Computed values

With PBEsol, we obtain for Cr₈Ni (I4/mmm, no. 139) a K_0 of 270 GPa.

Calculations on Rb₂Sc₂Bi₂Se (I4/mmm, no. 139) with optPBE-vdW yield a formation energy of -0.91 eV per atom.

With PBEsol, we obtain for LiTaPt₂ (P4/mmm, no. 123) (remark: without LO-TO splitting) an ω_max(Γ) of 472 cm⁻¹.

With PBEsol, we obtain for Y₃FeIn₅ (P6̄2m, no. 189) (remark: not the ground state) a density of 7.206 g/cm^3, an average nearest-neighbor distance of 2.862 Å, a length of lattice vector a of 7.429 Å, a c of 4.323 Å and a Fe-site bond length averaged over the 9 nearest neighbours of 2.838 Å.